PBE run on Pb3 S2 Se1 (110) surface in I4/mmm, tetragonal, 6.1 Å thick film (remark: doubtful) finished: specific surface energy = 0.1 J m-2